DFT results

DFT (PBEsol) run on SrCa3Mg6Ga2 (R3m) finished: density of states within about 0.4 eV of the Fermi energy = 0.633 states/eV per atom
HLE17 run on Tl2SCl6 (No. 71) (remark: doubtful) finished: hole conductivity effective mass (directional harmonic mean) = 2.459 m0
hybrid DFT (HSE06) run on HfZr2N3 (hafnium zirconium nitride) (No. 187) finished: volume = 11.8 A^3/atom
hybrid DFT (HSE06) run on GaAlNP (No. 160), (0001) biaxial strain, ε = +0.5% finished: volume = 15.6 A^3/atom
MS-B86bl run on NaCu2AsTe4 (No. 121) (remark: doubtful: it includes the strain energy of another functional's geometry) finished: heat of formation = -0.16 eV/atom
SCAN+rVV10 run on PbMgSSe (P63mc), at 1 GPa finished: volume = 26.3 A^3/atom
r2SCAN+SOC run on Nb2Si (niobium silicide) (No. 140) finished: density of states within about 0.2 eV of the Fermi energy = 0.629 states/eV per atom
r2SCAN+SOC run on VMoN (vanadium molybdenum nitride) (No. 129) finished: heat of formation = -0.75 eV/atom
rVV10 run on Pt3Se4Te2 (No. 156) (remark: without LO-TO splitting) finished: ω_max(Γ) = 196 cm^-1
DFT-LDA run on ordered GaSe0.75S1.25 (No. 1), (001) biaxial strain, ε = -2.4% finished: E_strain = 6.061 meV/atom, mean in-plane stress (negative in compression) = -1.965 GPa
optB88-vdW run on ordered NbNiSi0.25Ge0.75 (No. 107), ε = +1.5% along [110], all other strain components zero finished: computed band-gap energy = 0.00 eV
HISS run on SrCoS2O8 (No. 12), in the unit cell of BaCoS2O8 (remark: without LO-TO splitting) finished: ω_max(Γ) = 1283 cm^-1
MS-PBEl run on Ti2TaSi2 (P4/mbm) finished: volume = 15.3 A^3/atom
TPSS run on In4Te3N (No. 221) finished: computed band-gap energy = 0.00 eV
rVV10 run on PN2Br5 (P1) finished: heat of formation = -0.42 eV/atom
N12 run on Cu4SnPbTe6 (copper tin lead telluride) (No. 8) finished: density of states within about 0.4 eV of the Fermi energy = 0.365 states/eV per atom
DFT (PBEsol) run on AgCuZn2 (Pmmn) finished: electron-phonon mass enhancement parameter λ = 0.369, electronic mean free path ℓ at 300 K = 14.62 nm
HISS run on BaCuGe3 (barium copper germanide) (No. 107) finished: density of states within about 0.4 eV of the Fermi energy = 0.178 states/eV per atom
SevenNet-l3i5+D3(BJ) (machine-learned potential) run on CaZnO2 (calcium zinc oxide) (No. 63) finished: softest optical mode frequency at q = 0 (negative if unstable) = -81.43 cm^-1
DFT (r2SCAN) run on RuSbS (No. 14) finished: computed min. direct gap = 1.271 eV
r2SCAN+D3(BJ) run on Ca2AlN4 (I4/mmm), on the lattice of Ca2AlO4 finished: density of states within about 0.2 eV of the Fermi energy = 0.727 states/eV per atom
MACE-MPA-0 (machine-learned potential) run on YCo2BGe (I4mm) finished: heat of formation = -0.52 eV/atom
HISS run on ordered BeZn0.5Cd1.5Te3 (No. 1) finished: longitudinal sound velocity v_l (polycrystalline) = 3.810 km/s, v_t (polycrystal) = 2.071 km/s, Debye characteristic temperature from elastic data = 224.0 K
PET-MAD-S 1.6 (machine-learned potential) run on Na8SF6 (R-3) (remark: without LO-TO splitting) finished: ω_max(Γ) = 337 cm^-1
DFT (r2SCAN) run on Au2CuAl (P4/mmm) finished: heat of formation = -0.24 eV/atom
SevenNet-0+D3(BJ) (machine-learned potential) run on SrAcInO4 (I4mm) finished: Voigt–Reuss–Hill shear modulus = 55.81 GPa, Hill-averaged Young's modulus = 145.7 GPa, C11 = 213.5 GPa, C12 = 61.52 GPa, C13 = 87.47 GPa, C33 = 228.6 GPa
DFT (PBEsol) run on ZrFeIrIn (F-43m) (remark: without LO-TO splitting) finished: ω_max(Γ) = 210 cm^-1
DFT (PBEsol) run on Ga2Al2N3As (No. 8) (remark: without LO-TO splitting) finished: ω_max(Γ) = 651 cm^-1
DFT (r2SCAN) run on CrFe2Si (chromium iron silicide) (No. 139) (remark: doubtful) finished: maximum spin magnetic moment on a single atom = 2.038 μB
DFT (r2SCAN) run on TiNb2Co6Ga3 intermetallic (No. 71) finished: mean nearest-neighbour (NN) distance of niobium for a coordination number of 8 = 2.552 angstrom
WC run on ZrFe4Pd intermetallic (No. 216) finished: density of states within about 0.2 eV of the Fermi energy = 0.928 states/eV per atom, spin polarization around the Fermi energy = -23.65 %, maximum spin magnetic moment on a single atom = 2.072 μB
DFT-LDA run on Be2CuInTe4 (I-42m) finished: heat of formation = -0.25 eV/atom